Relaxed structures from a DFT study of one impact of a neutral 15 eV Ar atom on Si(100)-(2×1), with one H on each dimer atom; incident along the normal, on a line that passes 1.92 Å from Si 1.2 Å below the top and 0.14 Å from Si 2.5 Å below the top

They can include metastable forms, forms that only their symmetry keeps from distorting, and reference structures, such as a clean host or a free molecule. Many lattices were held, and may come from another functional. Learned potentials proposed many of the starting structures, and made any amorphous part.

A slab (48 H and 144 Si atoms), relaxed in r2SCAN with the first 64 atoms held:
192
Lattice="10.8715 10.8715 0 -10.8715 10.8715 0 0 0 27.1" pbc="T T F"
H 0.806 0.806 2.006
H 1.912 1.912 2.006
H -1.914 3.522 2
H 3.524 3.524 2.006
H -0.804 4.632 2
H 4.63 4.63 2.006
H -4.63 6.241 2.006
H 0.804 6.239 2
H 6.242 6.242 2.006
H -3.524 7.348 2.006
H 7.348 7.348 2.006
H 1.914 7.35 2
H -7.35 8.957 2
H -1.912 8.959 2.006
H 3.522 8.957 2
H 8.959 8.959 2.006
H -6.239 10.068 2
H -0.806 10.066 2.006
H 4.632 10.068 2
H 10.066 10.066 2.006
H -4.632 11.675 2
H 0.806 11.677 2.006
H 6.239 11.675 2
H -3.522 12.786 2
H 1.912 12.784 2.006
H 7.35 12.786 2
H -1.914 14.393 2
H 3.524 14.395 2.006
H -0.804 15.504 2
H 4.63 15.502 2.006
H 0.804 17.111 2
H 1.914 18.222 2
Si 0 0 2.928
Si -2.718 2.718 2.928
Si 2.718 2.718 2.928
Si -5.436 5.436 2.928
Si 0 5.436 2.928
Si 5.436 5.436 2.928
Si -8.154 8.154 2.928
Si -2.718 8.154 2.928
Si 2.718 8.154 2.928
Si 8.154 8.154 2.928
Si -5.436 10.872 2.928
Si 0 10.872 2.928
Si 5.436 10.872 2.928
Si -2.718 13.589 2.928
Si 2.718 13.589 2.928
Si 0 16.307 2.928
Si -1.359 1.359 4.287
Si -4.077 4.077 4.287
Si 1.359 4.077 4.287
Si -6.795 6.795 4.287
Si -1.359 6.795 4.287
Si 4.077 6.795 4.287
Si -9.513 9.513 4.287
Si -4.077 9.513 4.287
Si 1.359 9.513 4.287
Si 6.795 9.513 4.287
Si -6.795 12.231 4.287
Si -1.359 12.231 4.287
Si 4.077 12.231 4.287
Si -4.077 14.948 4.287
Si 1.359 14.948 4.287
Si -1.359 17.666 4.287
Si -2.723 5.441 5.625
Si -0.006 8.159 5.625
Si -8.159 10.877 5.625
Si 2.712 10.877 5.625
Si -5.441 13.595 5.625
Si 5.43 13.595 5.625
Si -2.723 16.313 5.625
Si -0.006 19.031 5.625
Si -0.006 2.724 5.661
Si 2.712 5.442 5.661
Si -5.442 8.16 5.661
Si 5.43 8.16 5.661
Si -2.724 10.878 5.661
Si 8.147 10.878 5.661
Si -0.006 13.596 5.661
Si 2.712 16.313 5.661
Si -1.385 4.103 7.005
Si -4.066 6.784 6.999
Si 1.333 6.821 7.005
Si -6.821 9.539 7.005
Si -1.348 9.502 6.999
Si 4.051 9.539 7.005
Si -9.502 12.22 6.999
Si 1.37 12.22 6.999
Si -4.103 12.257 7.005
Si 6.768 12.257 7.005
Si -6.784 14.937 6.999
Si 4.088 14.937 6.999
Si -1.385 14.975 7.005
Si -4.066 17.655 6.999
Si 1.333 17.693 7.005
Si -1.348 20.373 6.999
Si -2.764 2.764 8.363
Si -5.422 5.422 8.358
Si -0.046 5.482 8.363
Si -2.704 8.14 8.358
Si -8.2 8.2 8.363
Si 2.672 8.2 8.363
Si -10.858 10.858 8.358
Si -5.481 10.917 8.363
Si 0.014 10.858 8.358
Si 5.39 10.917 8.363
Si -8.14 13.576 8.358
Si -2.764 13.635 8.363
Si 2.732 13.576 8.358
Si -5.422 16.294 8.358
Si -0.046 16.353 8.363
Si -2.704 19.012 8.358
Si -1.375 1.375 9.626
Si 1.343 4.093 9.626
Si -6.811 6.811 9.626
Si 4.061 6.811 9.626
Si -4.093 9.529 9.626
Si 6.779 9.529 9.626
Si -1.375 12.247 9.626
Si 1.343 14.965 9.626
Si -4.097 4.097 9.811
Si -1.379 6.815 9.811
Si -9.533 9.533 9.811
Si 1.339 9.533 9.811
Si -6.815 12.25 9.811
Si 4.057 12.25 9.811
Si -4.097 14.968 9.811
Si -1.379 17.686 9.811
Si -0.017 2.735 10.945
Si 2.701 5.453 10.945
Si -5.452 8.17 10.945
Si 5.419 8.17 10.945
Si -2.734 10.888 10.945
Si 8.137 10.888 10.945
Si -0.016 13.606 10.945
Si 2.701 16.324 10.945
Si -2.741 5.459 11.208
Si -0.023 8.177 11.208
Si -8.177 10.895 11.208
Si 2.694 10.895 11.208
Si -5.459 13.613 11.207
Si 5.412 13.613 11.207
Si -2.741 16.331 11.208
Si -0.023 19.049 11.208
Si 1.261 1.457 12.445
Si -1.303 4.021 12.435
Si 3.979 4.175 12.445
Si 1.415 6.739 12.435
Si -4.175 6.893 12.445
Si 6.697 6.893 12.445
Si -6.738 9.456 12.435
Si 4.133 9.456 12.435
Si -1.457 9.611 12.445
Si 9.415 9.611 12.445
Si -4.02 12.174 12.435
Si 6.851 12.174 12.435
Si 1.261 12.329 12.445
Si -1.303 14.892 12.435
Si 3.979 15.047 12.445
Si 1.415 17.61 12.435
Si -0.53 0.531 13.656
Si -2.232 2.232 13.65
Si 2.188 3.249 13.656
Si 0.486 4.95 13.651
Si -5.966 5.966 13.656
Si 4.906 5.966 13.656
Si -7.668 7.668 13.651
Si 3.204 7.668 13.651
Si -3.248 8.684 13.656
Si 7.623 8.684 13.656
Si -4.95 10.386 13.65
Si 5.922 10.386 13.65
Si -0.53 11.402 13.656
Si -2.232 13.104 13.65
Si 2.188 14.12 13.656
Si 0.486 15.822 13.651
H -2.608 2.608 15.047
H 0.11 5.326 15.047
H -8.043 8.044 15.047
H 2.828 8.044 15.047
H -5.326 10.762 15.047
H 5.545 10.762 15.047
H -2.608 13.48 15.047
H 0.11 16.198 15.047
H -0.155 0.156 15.052
H 2.563 2.873 15.052
H -5.591 5.591 15.052
H 5.281 5.591 15.052
H -2.873 8.309 15.052
H 7.998 8.309 15.052
H -0.155 11.027 15.052
H 2.563 13.745 15.052
